{"formula": "Mo/N-terminated β-Mo2N(001) with adsorbed Mo(NH)I4", "xc": "rev-vdW-DF2", "remark": "this method missed its lab check; a pose with a barely broken bond is lower; close to its periodic image, so may depend on the cell's size; some starts fell apart, so it may be short-lived", "formation energy (against Mo(s), HI(g), NH3(g) and H2(g)) [eV]": -7.53}